Calculated properties

am-Ga2O3, O atom (bonded to 3 Ga; 2.45 Å from the defect) (the higher in coupling of 2 such) at an O vacancy holding two H (charge 0; as two H on metals; the missing O was bonded to 3 Ga; nearest metals Ga at 1.9 Å, Ga at 2.2 Å, Ga at 2.6 Å, Ga at 2.7 Å and Ga at 2.9 Å) / HSE06 on r²SCAN geometries (remark: such values missed their lab check; a learned potential made the glass) / ¹⁷O C_Q: 6.12 MHz
gallium nitride (GaN), arsenic dopant on a nitrogen site neighboring a gallium-site vacancy, charge -3, atom: N with 3 Ga at 1.84 to 1.86 Å, 2.2 Å from the defect / HSE06 ΔSCF on r²SCAN geometries (remark: such values missed their lab check) / N 1s BE shift vs. pristine crystal: -2.63 eV
aqueous conversion of [Co(NO3)(OH)(H2O)4]⁺ (octahedral, singlet, ligand bound by 1 O) to [Co(NO3)(OH)(H2O)4]⁺ (octahedral, quintet, ligand bound by 1 O), ligand, in any protonation state: nitrate / ωB97M-V/SMD//B3LYP-D4 with no outer waters (remark: not checked against measurements; a closed shell was kept, though an open one is lower) / standard free energy change ΔG° at 25 °C: 8.2 kJ mol⁻¹
transition state of the gas-phase abstraction Nb(N(CH3)2)5 + CH3 → Nb(CH3NCH2)(N(CH3)2)4 + CH4, along the doublet reaction coordinate / ωB97X-D3(BJ) / modulus of the imaginary frequency ω‡: 1378 1/cm / net charge of the first reactant fragment from Hirshfeld population analysis: 0.06 e / total spin population on the atoms of the first reactant: 0.43
one F atom replacing one O atom in amorphous In-Ga-Zn oxide (In:Ga:Zn atomic ratio 1:3:2), 3-fold O site, pre-defect distances 1.82/1.88 Å to Ga and 1.94 Å to Zn / HISS (remark: a learned potential made the glass; not checked against measurements; one site in one model) / Fermi level, counted upwards from the conduction band minimum, at which the ion takes two electrons and parts into a neutral O vacancy and a distant ion (charge +1): -0.17 eV
trigonal tantalum carbide (Ta2C) [P-3m1, No. 164], bound O–vacancy pair, with the vacancy on the Ta site,, O surrounded by 5 Ta and 1 C, with matrix C pushed off the regular sites / r²SCAN+rVV10 on rescaled r²SCAN geometries (remark: not checked against measurements) / binding energy Eb between the vacancy and the O interstitial (zero-point vibrations omitted, positive if binding is favourable): 1.48 eV / energy released when the vacancy captures an interstitial O atom (positive if exothermic, with r²SCAN zero-point correction): 1.53 eV
Si_i point defect near the SiO2-on-Si3N4 interface, 6.6 Å from interface 2 on the amorphous Si3N4 side, 4 N neighbours at q = +4, 1 H, 2 N and 1 Si neighbours at q = -2 / HISS (remark: one site in one model; a metastable level in HSE06; the glass itself may hold the carrier; its rebonding leaves an atom further out short of a bond; the defect moves or rebonds away from this site; not converged with the cell's size; the same calculation in HSE06 missed its lab check) / +3/+2 trap level above the valence band edge of amorphous Si3N4: 0.85 eV
gas-phase dissociation W(CO)5(thf) → W(CO)5 + THF, thf: tetrahydrofuran / PBE0-D3(BJ)//ωB97X-D3(BJ) (remark: not checked against measurements) / bond strength (BDE, 0 K): 1.26 eV
hydroxyl-covered wurtzite-type ZnO(0001) bearing 5.6 bridge-bonded OH groups per square nanometer, surface O atom (bonded to 2 H and Zn; donating 3 H bonds to O; 0.5 Å above the adsorbate-free surface's top heavy atom) beside reacted H2O2 (split into HO2 (on Zn) and H (on O)), adsorbed at a surface density of 0.92 × 10¹⁴ per cm² / r²SCAN+rVV10 (remark: the slab has an unscreened polarization field; other products may be lower) / O-H bond length (min): 0.97 Å / largest bond length d(O–H): 1.03 Å / O–Zn bond length: 2.02 Å / shortest H···acceptor distance for H-bonds donated to O: 1.53 Å
hexagonal titanium aluminum carbide (Ti2AlC) [P63/mmc, No. 194], bound N–vacancy pair, with the vacancy on the Ti site,, N with 2 Al and 2 Ti neighbors, one Al having left its site to become an antisite on the Ti sublattice, including vacancy formation, N and Ti chemical potentials from gaseous N2 and pure Ti / PBEsol on rescaled r²SCAN geometries (remark: not checked against measurements) / energy of solution ΔE_sol (ZPE not included): 2.94 eV / energy of solution corrected for zero-point vibrations using r2SCAN frequencies: 2.95 eV
4H-SiC [P63mc, No. 186], diffusion of the S(Si)-V(Si) complex, path: the lowest for long-range travel within one plane, charge +1 / r²SCAN (remark: a rival form or path lies close; the supercell may bias an open shell's anisotropy; it may have changed its form; not checked against measurements) / diffusion barrier at -2% equibiaxial strain in the (001) plane: 6.127 eV
[Co(C3H4N2)2(H2O)4]²⁺ = [Co(C3H4N2)2(OH)(H2O)2]⁺ + H2O + H⁺ (aqueous), ligand, in any protonation state: imidazole / r²SCAN-D4/SMD//B3LYP-D4 with no outer waters and a literature proton hydration energy (remark: the same calculation in ωB97M-V/SMD missed its lab check; the method's mean absolute error on like measurements is 4.0 log units) / pK_a at 25 °C: 9.4
zinc-blende GaAs [F-43m], interstitial Mo, net spin 1 μB at charge +1 and 0 μB at charge 0 / HISS (remark: such values missed their lab check) / vertical emission energy for radiative electron capture at charge state +1: 0.44 eV / optical ionization energy (vertical) for electron detrapping from charge 0: 0.80 eV / vertical PL energy, valence band hole captured by the defect at q = 0: 0.92 eV / vertical optical ionization energy, hole to the valence band, initial charge state +1: 1.28 eV
amorphous Ga-Zn oxide (Ga:Zn = 1:1), O atom (bonded to 2 Ga and 1 Zn at 1.84 to 2.03 Å), defect-free, quenched sample 4 / r²SCAN with semicore states (remark: such values missed their lab check; a learned potential made the glass) / ¹⁷O C_Q: 3.71 MHz
formation of Rh(N(CH3)2)Cl2 and Al(N(CH3)2)2Cl from RhCl3 and Al(N(CH3)2)3 via gas-phase ligand exchange / ωB97X-D3(BJ) (remark: a ground state's spin is unsure) / newly formed Rh–N bond distance in product 1: 1.86 Å / Rh–N Mayer bond order in the first product (new bond): 1.03 / first product's Hirshfeld charge on rhodium: 0.41 e
a shorted capacitor of wurtzite Zn0.67Mg0.33O (0001) between N-ended MoN(0001) electrodes, 8 cation planes thick, ordered alloy with zigzag chains of the rarer cation, NiAs-type MoN strained to fit the film, abrupt single-domain model / r²SCAN+rVV10 (remark: not checked against measurements; an electrode reconstructed; carriers spilled into the film in r2SCAN+rVV10, so barriers and fields reflect a pinned band edge, not the interface) / Ez in the film (+z along the out-of-plane polarization): -2.8 MV/cm
solution equilibrium [La(C6H4O2)(H2O)6]^+ + C6H4O2^2- <=> [La(C6H4O2)2(H2O)5]^- + H2O (water as solvent), ligand, in any protonation state: catecholate / r²SCAN-D4/SMD//B3LYP-D4 with 12 explicit outer waters (remark: the same calculation in ωB97M-V/SMD missed its lab check; the method's mean absolute error on like measurements is 2.9 log units) / common logarithm of the equilibrium binding constant at 25 °C: 6.4
tetragonal gallium aluminum antimonide (GaAlSb2) [P-4m2, No. 115], nitrogen interstitial defect, alloy with an ordered atomic arrangement / r²SCAN+rVV10 with HSE06 band edges (remark: a lower state may be missing; spin-orbit coupling matters here, and is left out; a charge may not be stable) / (+/0) donor level above the valence band: 0.08 eV / (+/0) donor level below the conduction band: 1.01 eV
hexagonal niobium boride (NbB2) [P6/mmm, No. 191], vacancy-mediated manganese diffusion, substitutional on the Nb site, paired with V_Nb / RPBE on r²SCAN geometries (remark: the same calculation in r2SCAN missed its lab check; an upper bound) / activation energy for diffusion with a frozen-in vacancy concentration: 5.05 eV
amorphous oxide of Ga and Zn in the atomic ratio 1:2, O atom (of those within 4 Å) whose 1s level changes most at an O vacancy (charge 0) / r²SCAN with half a core hole (remark: such values missed their lab check; a learned potential made the glass; some sites include a lasting rearrangement of the glass) / chemical shift of the O K absorption edge onset relative to the same atom with no defect (top of the range over 28 sites): 0.36 eV / site-to-site variation in the shift of the oxygen K-edge onset (1σ, 28 sites): 0.39 eV / average defect-induced shift in the oxygen K-edge absorption onset over the 6 sites with 2 Ga and 1 Zn bonded neighbours, each referenced to the same atom without the defect: -0.51 eV / average defect-induced shift in the oxygen K-edge absorption onset over the 5 sites with 1 Ga and 2 Zn bonded neighbours, each referenced to the same atom without the defect: -0.38 eV / average defect-induced shift in the oxygen K-edge absorption onset over the 5 sites with 1 Ga and 3 Zn bonded neighbours, each referenced to the same atom without the defect: -0.75 eV / averaged shift in the absorption threshold energy of the O K edge relative to the same atom without the defect, 8 sites bonded to 4 Zn: -0.26 eV
aqueous cleavage of the Ge-Ge bond of Ge(OH)2-Ge on an edge of a ten-atom cage cut from germanium and capped with H, as on a (100) face (a cluster model of germanium) by water, +3 explicit H2O, pure H2O, direct, no adduct / PBE0-D3(BJ)/SMD//B3LYP-D4 (remark: this method missed its lab check) / reactant-complex free energy at 25 °C, referenced to the free reactants: 3.6 kJ mol⁻¹ / ΔG(separated reactants → intermediate) at 25 °C, with the bond cleaved and a new substituent on the central atom: 118.1 kJ mol⁻¹ / relative Gibbs energy of TS2 (hydrogen transfer, 25 °C, separated reactants as zero): 118.9 kJ mol⁻¹ / relative Gibbs energy of the post-reaction complex (25 °C, separated reactants as zero): 33.0 kJ mol⁻¹
a-InGaZnO (In:Ga:Zn = 5:1:6), O atom (neighbours Zn at 1.96 Å (which has 4 O), Zn at 2.02 Å (4 O), Zn at 2.08 Å (3 O), In at 2.26 Å (6 O); 2.35 Å from the defect) at an O vacancy (charge 0; the missing O was bonded to 4 Zn; nearest metals Zn at 1.6 Å, Zn at 1.6 Å, Zn at 1.7 Å, Zn at 2.1 Å and Ga at 3.5 Å) / r²SCAN with a full core hole (remark: such values missed their lab check; a learned potential made the glass) / shift in the O K-edge absorption threshold with respect to the same atom without the defect: -0.03 eV / shift of the intensity-weighted mean energy of the O K-edge absorption vs. the same atom with the defect absent: 0.04 eV
bixbyite Y2O3, zinc dopant on an yttrium site, charge +2, spin 3/2, on the Y site with 6 O at a mean 2.28 Å, about C3 symmetry, nucleus: Y with 6 O at 2.21 to 2.36 Å, 2.31 Å from the atom with the most spin, mean of 3 alike / DD-PBE0 on HSE06 geometries (remark: a lower, rearranged state exists; the ground state is unsure) / net unpaired spin inside the atomic Voronoi polyhedron: -0.008 electrons
the aqueous oxidation of the Si-Ge bond of Si(OH)2F-GeH3 (a cluster model of SiGe) by H2O2, 3 further explicit waters, etchant at 1 mol/L, multistep oxidation / r²SCAN-D4/SMD//B3LYP-D4 (remark: this method missed its lab check) / reactant-complex free energy at 25 °C, referenced to the free reactants: 12.3 kJ mol⁻¹ / Gibbs free energy change for forming the intermediate adduct from the separated reactants at 25 °C: 40.1 kJ mol⁻¹ / Gibbs free energy of TS2 (Ge–O bond formation, Si–Ge and O–O bond cleavage, H transfer) relative to the separated reactants at 25 °C: 33.6 kJ mol⁻¹ / relative Gibbs energy of the post-reaction complex (25 °C, separated reactants as zero): -456.4 kJ mol⁻¹